DFT results

NbP in #109, isolated [110] nanowire with a diameter of 0.93 nm, made, 20 atoms/cell, cell formula Nb₁₀P₁₀, 300 K, I ∥ wire axis / RPBE on rescaled r2SCAN geometries (remark: not checked against measurements; partly reconstructed from the ideal cut; functionals differ widely on its moments; the k-mesh may miscount a channel) / conductance in the ballistic limit (Fermi energy shifted by -0.2 eV) 3.82 G₀ / conductance in the ballistic limit (Fermi energy shifted by -0.1 eV) 3.31 G₀ / conductance in the ballistic limit (Fermi energy shifted by +0.1 eV) 4.32 G₀ / conductance in the ballistic limit (Fermi energy shifted by +0.2 eV) 3.30 G₀
Os in #194, isolated [21̄1̄0] nanowire with a diameter of 0.44 nm, made, 3-atom repeat unit, axial transport at 300 K / PBEsol on rescaled r2SCAN geometries (remark: not checked against measurements) / ballistic conductance Gb 2.53 G₀ / conductance per unit cross-section in the ballistic limit 1.28 ×10¹⁵ S/m² / ballistic conductance per unit area relative to bulk 1.08 / conductivity relative to bulk at the same constant relaxation time 0.691 / relative contribution of the majority spin channel to the total ballistic conductance 40 %
Ag in Fm-3m, free-standing 2.04 nm diameter [110] nanowire, 55 atoms per repeat, 300 K, current along the wire / RPBE on rescaled r2SCAN geometries (remark: not checked against measurements; the k-mesh may miscount a channel) / ballistic conductance Gb 38.1 G₀ / conductance per unit cross-section in the ballistic limit 0.856 ×10¹⁵ S/m² / ballistic conductance per unit area relative to bulk 0.988 / conductivity relative to bulk at the same constant relaxation time 0.916
Al₃Sc in #221, isolated [110] nanowire with a diameter of 0.78 nm, made, 16 atoms/cell, cell formula Al₁₂Sc₄, 300 K, I ∥ wire axis / PBEsol on rescaled r2SCAN geometries (remark: not checked against measurements; functionals differ widely on its moments; its moments gain little, and may vanish with more k-points) / conductance in the ballistic limit (Fermi energy shifted by -0.2 eV) 3.05 G₀ / conductance in the ballistic limit (Fermi energy shifted by -0.1 eV) 3.18 G₀ / conductance in the ballistic limit (Fermi energy shifted by +0.1 eV) 4.96 G₀ / conductance in the ballistic limit (Fermi energy shifted by +0.2 eV) 4.91 G₀
Au in #225, isolated [100] nanowire with a diameter of 1.32 nm, made, 32-atom repeat unit, axial transport at 300 K / r²SCAN (remark: not checked against measurements) / conductance in the ballistic limit (Fermi energy shifted by -0.2 eV) 9.51 G₀ / conductance in the ballistic limit (Fermi energy shifted by -0.1 eV) 10.4 G₀ / conductance in the ballistic limit (Fermi energy shifted by +0.1 eV) 14.4 G₀ / conductance in the ballistic limit (Fermi energy shifted by +0.2 eV) 12.8 G₀
PtSi in #62, isolated [001] nanowire with a diameter of 0.76 nm, made, 18 atoms/cell, cell formula Pt₉Si₉, 300 K, I ∥ wire axis / PBEsol on rescaled r2SCAN geometries (remark: not checked against measurements; partly reconstructed from the ideal cut) / conductance in the ballistic limit (Fermi energy shifted by -0.2 eV) 1.83 G₀ / conductance in the ballistic limit (Fermi energy shifted by -0.1 eV) 1.84 G₀ / conductance in the ballistic limit (Fermi energy shifted by +0.1 eV) 2.79 G₀ / conductance in the ballistic limit (Fermi energy shifted by +0.2 eV) 2.24 G₀
NbAs in #109, isolated [110] nanowire with a diameter of 0.43 nm, made, 4 atoms/cell, cell formula Nb₂As₂, 300 K, I ∥ wire axis / PBEsol on rescaled r2SCAN geometries (remark: not checked against measurements) / ballistic conductance Gb 1.71 G₀ / conductance per unit cross-section in the ballistic limit 0.931 ×10¹⁵ S/m² / ballistic conductance per unit area relative to bulk 15.1 / conductivity relative to bulk at the same constant relaxation time 24.3 / relative contribution of the majority spin channel to the total ballistic conductance 59 %
TiSi2 in Fddd, free-standing 0.57 nm diameter [010] nanowire, with a the shortest axis and c the longest, 15 atoms per repeat, as Ti5Si10, 300 K, current along the wire / RPBE on rescaled r2SCAN geometries (remark: not checked against measurements; partly reconstructed from the ideal cut; gapped, so only thermal carriers conduct and the value is very unsure) / ballistic conductance Gb 0.0216 G₀ / conductance per unit cross-section in the ballistic limit 0.0065 ×10¹⁵ S/m² / ballistic conductance per unit area relative to bulk 0.0110 / conductivity relative to bulk at the same constant relaxation time 0.0026
RhSi in #62, isolated [010] nanowire with a diameter of 0.58 nm, made, 6 atoms/cell, cell formula Rh₃Si₃, 300 K, I ∥ wire axis / PBEsol on rescaled r2SCAN geometries (remark: not checked against measurements) / conductance in the ballistic limit (Fermi energy shifted by -0.2 eV) 2.01 G₀ / conductance in the ballistic limit (Fermi energy shifted by -0.1 eV) 2.00 G₀ / conductance in the ballistic limit (Fermi energy shifted by +0.1 eV) 1.72 G₀ / conductance in the ballistic limit (Fermi energy shifted by +0.2 eV) 2.44 G₀
Mo in #229, isolated [100] nanowire with a diameter of 1.26 nm, made, 25-atom repeat unit, axial transport at 300 K / PBEsol + non-self-consistent spin-orbit coupling on rescaled r2SCAN geometries (remark: not checked against measurements) / ballistic conductance Gb 23.6 G₀ / conductance per unit cross-section in the ballistic limit 1.50 ×10¹⁵ S/m² / ballistic conductance per unit area relative to bulk 1.15 / conductivity relative to bulk at the same constant relaxation time 0.712
TiAl in #123, isolated [100] nanowire with a diameter of 0.45 nm, made, indices of the four-atom cell, 4 atoms per repeat, as Al2Ti2, 300 K, current along the wire / PBEsol on rescaled r2SCAN geometries (remark: not checked against measurements) / conductance in the ballistic limit (Fermi energy shifted by -0.2 eV) 1.55 G₀ / conductance in the ballistic limit (Fermi energy shifted by -0.1 eV) 1.95 G₀ / conductance in the ballistic limit (Fermi energy shifted by +0.1 eV) 1.96 G₀ / conductance in the ballistic limit (Fermi energy shifted by +0.2 eV) 1.43 G₀
NiSi in #62, isolated [010] nanowire with a diameter of 1 nm, made, 22 atoms/cell, cell formula Ni₁₁Si₁₁, 300 K, I ∥ wire axis / PBEsol on rescaled r2SCAN geometries (remark: not checked against measurements) / conductance in the ballistic limit (Fermi energy shifted by -0.2 eV) 6.47 G₀ / conductance in the ballistic limit (Fermi energy shifted by -0.1 eV) 6.95 G₀ / conductance in the ballistic limit (Fermi energy shifted by +0.1 eV) 5.84 G₀ / conductance in the ballistic limit (Fermi energy shifted by +0.2 eV) 6.97 G₀
Cu in #225, isolated [110] nanowire with a diameter of 0.48 nm, made, 4-atom repeat unit, axial transport at 300 K / PBEsol on rescaled r2SCAN geometries (remark: not checked against measurements) / ballistic conductance Gb 3.00 G₀ / conductance per unit cross-section in the ballistic limit 1.29 ×10¹⁵ S/m² / ballistic conductance per unit area relative to bulk 1.09 / conductivity relative to bulk at the same constant relaxation time 1.12
Rh in #225, isolated [110] nanowire with a diameter of 0.81 nm, made, 10-atom repeat unit, axial transport at 300 K / RPBE on rescaled r2SCAN geometries (remark: not checked against measurements; functionals differ widely on its moments) / conductance in the ballistic limit (Fermi energy shifted by -0.2 eV) 12.4 G₀ / conductance in the ballistic limit (Fermi energy shifted by -0.1 eV) 11.3 G₀ / conductance in the ballistic limit (Fermi energy shifted by +0.1 eV) 10.0 G₀ / conductance in the ballistic limit (Fermi energy shifted by +0.2 eV) 10.5 G₀
Ru in P63/mmc, free-standing 1.51 nm diameter [2-1-10] nanowire, 36 atoms per repeat, 300 K, current along the wire / r²SCAN (remark: not checked against measurements; magnetic here, unlike the bulk, perhaps spuriously; functionals differ widely on its moments; its moments gain little, and may vanish with more k-points; the k-mesh may miscount a channel) / conductance in the ballistic limit (Fermi energy shifted by -0.2 eV) 33.1 G₀ / conductance in the ballistic limit (Fermi energy shifted by -0.1 eV) 33.4 G₀ / conductance in the ballistic limit (Fermi energy shifted by +0.1 eV) 30.3 G₀ / conductance in the ballistic limit (Fermi energy shifted by +0.2 eV) 28.5 G₀
Co in #194, isolated [21̄1̄0] nanowire with a diameter of 0.46 nm, made, 4-atom repeat unit, axial transport at 300 K / r2SCAN on rescaled PBEsol geometries (remark: not checked against measurements) / conductance in the ballistic limit (Fermi energy shifted by -0.2 eV) 2.98 G₀ / conductance in the ballistic limit (Fermi energy shifted by -0.1 eV) 3.30 G₀ / conductance in the ballistic limit (Fermi energy shifted by +0.1 eV) 3.94 G₀ / conductance in the ballistic limit (Fermi energy shifted by +0.2 eV) 3.62 G₀
RuAl in Pm-3m, free-standing 0.96 nm diameter [111] nanowire, 28 atoms per repeat, as Al14Ru14, 300 K, current along the wire / PBEsol on rescaled r2SCAN geometries (remark: not checked against measurements; functionals differ widely on its moments) / ballistic conductance Gb 5.64 G₀ / conductance per unit cross-section in the ballistic limit 0.610 ×10¹⁵ S/m² / ballistic conductance per unit area relative to bulk 0.438 / conductivity relative to bulk at the same constant relaxation time 0.178 / relative contribution of the majority spin channel to the total ballistic conductance 49 %
W in #229, isolated [110] nanowire with a diameter of 0.6 nm, made, 8-atom repeat unit, axial transport at 300 K / PBEsol on rescaled r2SCAN geometries (remark: not checked against measurements) / conductance in the ballistic limit (Fermi energy shifted by -0.2 eV) 4.33 G₀ / conductance in the ballistic limit (Fermi energy shifted by -0.1 eV) 5.12 G₀ / conductance in the ballistic limit (Fermi energy shifted by +0.1 eV) 3.18 G₀ / conductance in the ballistic limit (Fermi energy shifted by +0.2 eV) 2.25 G₀
NiAl in #221, isolated [111] nanowire with a diameter of 0.65 nm, made, 14 atoms/cell, cell formula Al₇Ni₇, 300 K, I ∥ wire axis / PBEsol on rescaled r2SCAN geometries (remark: not checked against measurements) / conductance in the ballistic limit (Fermi energy shifted by -0.2 eV) 4.99 G₀ / conductance in the ballistic limit (Fermi energy shifted by -0.1 eV) 4.99 G₀ / conductance in the ballistic limit (Fermi energy shifted by +0.1 eV) 6.04 G₀ / conductance in the ballistic limit (Fermi energy shifted by +0.2 eV) 7.34 G₀
Pt in #225, isolated [100] nanowire with a diameter of 1.48 nm, made, 45-atom repeat unit, axial transport at 300 K / r2SCAN on rescaled PBEsol geometries (remark: not checked against measurements; the k-mesh may miscount a channel) / conductance in the ballistic limit (Fermi energy shifted by -0.2 eV) 21.0 G₀ / conductance in the ballistic limit (Fermi energy shifted by -0.1 eV) 22.3 G₀ / conductance in the ballistic limit (Fermi energy shifted by +0.1 eV) 21.1 G₀ / conductance in the ballistic limit (Fermi energy shifted by +0.2 eV) 22.3 G₀
WC in #187, isolated [0001] nanowire with a diameter of 0.61 nm, made, 8 atoms/cell, cell formula W₄C₄, 300 K, I ∥ wire axis / PBEsol + non-self-consistent spin-orbit coupling on rescaled r2SCAN geometries (remark: not checked against measurements; partly reconstructed from the ideal cut; functionals differ widely on its moments; run without spin, though it may be magnetic) / ballistic conductance Gb 3.90 G₀ / conductance per unit cross-section in the ballistic limit 1.04 ×10¹⁵ S/m² / ballistic conductance per unit area relative to bulk 4.34 / conductivity relative to bulk at the same constant relaxation time 5.35
PtAl in P213, free-standing 0.46 nm diameter [110] nanowire, 8 atoms per repeat, as Al4Pt4, 300 K, current along the wire / PBEsol on rescaled r2SCAN geometries (remark: not checked against measurements; partly reconstructed from the ideal cut) / conductance in the ballistic limit (Fermi energy shifted by -0.2 eV) 2.63 G₀ / conductance in the ballistic limit (Fermi energy shifted by -0.1 eV) 0.413 G₀ / conductance in the ballistic limit (Fermi energy shifted by +0.1 eV) 0.468 G₀ / conductance in the ballistic limit (Fermi energy shifted by +0.2 eV) 1.87 G₀
TaN in #187, isolated [21̄1̄0] nanowire with a diameter of 0.61 nm, made, 8 atoms/cell, cell formula Ta₄N₄, 300 K, I ∥ wire axis / PBEsol on rescaled r2SCAN geometries (remark: not checked against measurements) / conductance in the ballistic limit (Fermi energy shifted by -0.2 eV) 2.27 G₀ / conductance in the ballistic limit (Fermi energy shifted by -0.1 eV) 3.63 G₀ / conductance in the ballistic limit (Fermi energy shifted by +0.1 eV) 2.95 G₀ / conductance in the ballistic limit (Fermi energy shifted by +0.2 eV) 2.32 G₀
NiSi₂ in #225, isolated [100] nanowire with a diameter of 0.86 nm, made, 24 atoms/cell, cell formula Ni₈Si₁₆, 300 K, I ∥ wire axis / r²SCAN (remark: not checked against measurements; magnetic here, unlike the bulk, perhaps spuriously; another spin state competes) / conductance in the ballistic limit (Fermi energy shifted by -0.2 eV) 4.33 G₀ / conductance in the ballistic limit (Fermi energy shifted by -0.1 eV) 5.28 G₀ / conductance in the ballistic limit (Fermi energy shifted by +0.1 eV) 5.66 G₀ / conductance in the ballistic limit (Fermi energy shifted by +0.2 eV) 5.80 G₀